{"formula": "Ga1 La1 Rh1 (100) surface", "sg": "P4/nmm", "case": "thickness t = 10.7 Å", "xc": "PBEsol", "workfunction [eV]": 3.3}